Simulation summary

the Cd-Cu compound CdCu2 [No. 139] was studied in DFT-PBEsol (remark: doubtful), where its mean Fermi velocity equals 11.17 10⁵ m/s. Within DFT-PBE, the vanadium nitride VN [No. 187] (using the TaN cell parameters) is found to have a mean Fermi velocity of 2.037 10⁵ m/s. Within DFT-PBEsol, ordered Zr0.5Ti0.5N [No. 187] (+0.75% equibiaxial strain in (0001)) (remark: doubtful) is found to have a mean Fermi velocity of 4.249 10⁵ m/s. Within rev-vdW-DF2, ordered Ta0.5Nb0.5P [No. 25] (+3.6% [001]/[010] shear strain) (remark: doubtful) is found to have a mean Fermi velocity of 3.096 10⁵ m/s. Within WC, the lead silicide Pb3Si [No. 156] (remark: doubtful) is found to have a mean Fermi velocity of 5.006 10⁵ m/s. Within AM05, hcp Rh is found to have a mean Fermi velocity of 3.901 10⁵ m/s. the mercury tin sulfide HgSnS2 [No. 99] was studied in MS2, where its mean Fermi velocity equals 8.728 10⁵ m/s. the Nb-Mo compound NbMo [No. 221] was studied in optB88-vdW (remark: doubtful), where its mean Fermi velocity equals 8.297 10⁵ m/s. NbTiSi2 [Cmmm] was studied in DFT (LDA) (remark: doubtful), where its mean Fermi velocity equals 4.175 10⁵ m/s. the Ag-In compound Ag3In [No. 65] was studied in DFT-PBEsol (remark: doubtful), where its mean Fermi velocity equals 11.67 10⁵ m/s. Cu3Au-type PdAu3 was studied in DFT-r2SCAN, where its mean Fermi velocity equals 8.895 10⁵ m/s. the Pb-Sn-Bi compound PbSnBi2 [No. 156] (+0.75% equibiaxial strain in (0001)) was studied in DFT-PBE (remark: doubtful), where its mean Fermi velocity equals 5.604 10⁵ m/s. the Ca-Pd compound CaPd [No. 221] (using the CaHg cell parameters) was studied in DFT (LDA) (remark: doubtful), where its mean Fermi velocity equals 6.505 10⁵ m/s. Within DFT-PBE, the Ni-In compound NiIn3 [No. 123] is found to have a mean Fermi velocity of 7.306 10⁵ m/s, a shear modulus (Hill average) of 10.38 GPa, a Young's modulus (Hill average) of 29.11 GPa, an elastic constant C11 of 78.11 GPa, an elastic constant C12 of 49.28 GPa and an elastic constant C13 of 30.90 GPa. the sodium bismuth telluride NaBiTe2 [No. 123] was studied in DFT-PBE, where its mean Fermi velocity equals 3.371 10⁵ m/s. the Cu-Ir compound CuIr [No. 187] was studied in SCAN, where its mean Fermi velocity equals 3.228 10⁵ m/s. WMoN2 [P3m1] (+2% biaxial strain in the (10-10) plane) was studied in rVV10 (remark: doubtful), where its mean Fermi velocity equals 3.371 10⁵ m/s. Within rSCAN, L12 AuAg3 [Pm-3m] is found to have a mean Fermi velocity of 11.12 10⁵ m/s. the Ag-In compound AgIn [No. 166] (+3% equibiaxial strain in (0001)) was studied in DFT (LDA) (remark: doubtful), where its mean Fermi velocity equals 11.22 10⁵ m/s and its energy relative to the unstrained cell equals 10.21 meV/atom. the tin cadmium sulfide SnCdS2 [No. 123] was studied in LDA (VWN)+SOC (remark: doubtful), where its mean Fermi velocity equals 6.608 10⁵ m/s. hcp Sr [No. 194] was studied in DFT-PBEsol, where its mean Fermi velocity equals 2.452 10⁵ m/s, its Drude plasma energy (mean over directions) equals 2.075 eV, its Drude plasma energy (in the basal plane) equals 1.927 eV, its Drude plasma energy (along c) equals 2.344 eV, its resistivity times mean free path, ρλ (mean over directions) equals 31.68 10⁻¹⁶ Ω m² and its resistivity times mean free path, ρλ (in the basal plane) equals 43.70 10⁻¹⁶ Ω m². Within DFT-PBEsol, Te [No. 12] is found to have a mean Fermi velocity of 7.612 10⁵ m/s. Within DFT-r2SCAN, the Zn-Ag compound ZnAg3 [No. 65] is found to have a mean Fermi velocity of 11.02 10⁵ m/s. Within AM05, CuPt [P4/mmm] is found to have a mean Fermi velocity of 3.981 10⁵ m/s.